formula  space group  system  theory  remark  result
HfSe5Te5W4  #156  -  rev-vdW-DF2  -  density of states N(E) averaged over approximately EF ± 0.4 eV 0.503 states/eV per atom
CdF3Na  #161  -  DFT (LDA)  -  bulk modulus B0 68 GPa
Co2FePtNi2  P4mm  -  PBEsol+SOC  -  magnetization M 1.29 Bohr magnetons per atom
SnSeTe  P1  -  r2SCAN+rVV10  doubtful: it includes the strain energy of another functional's geometry  enthalpy of formation -0.23 eV/atom
HfNi4Si4V  #65  -  DFT-HSE06  doubtful: it includes the strain energy of another functional's geometry  enthalpy of formation -0.59 eV/atom
Mg2O3Zn  #139  biaxial ε∥ = -1%, (100) plane  DFT-PBEsol  -  c 12.55 Å; density ρ 4.795 g/cm^3; mean nearest-neighbour distance 2.086 Å; shortest center-to-vertex distance in the Mg coordination polyhedron 2.077 Å; longest Mg–X distance (X = first-shell neighbor) 2.115 Å; strain perpendicular to the (100) plane 0.604 %
MoS2Te2W  #160  -  r2SCAN+D3(BJ)  doubtful: the gap is so narrow that the bands may be inverted  conduction-band effective mass 0.70 m0
CrMoCN  P3m1  +1% biaxial strain in the (0001) plane  SevenNet-l3i5 (machine-learned potential)  -  cell volume per atom 9.8 Å^3/atom